Simulation summary

| Crystal | Symmetry | Theory | Orbital-resolved DOS at E_F for W 5d (eV⁻¹ per W atom) | Orbital-resolved DOS at E_F for Mo 4d (eV⁻¹ per Mo atom) | Orbital-resolved DOS at E_F for Fe 3d (eV⁻¹ per Fe atom) |
|---|---|---|---|---|---|
| triclinic FeMo₅W₆ | No. 2 | r2SCAN | 0.31 | 0.37 | 0.43 |